Computed values

1. AgV2O5 (C2): r²SCAN+U volume 13.9 Å³ per atom
2. Y2PtO5 (Pbcn): r²SCAN volume 12.7 Å³ per atom